{"compound": "Sc2TiN2", "space_group": "R-3m", "method": "PBEsol+DMFT", "theoretical band gap [eV]": 0.00}
{"compound": "BaNiO3", "space_group": "P63mc", "method": "WC", "theoretical band gap [eV]": 1.02}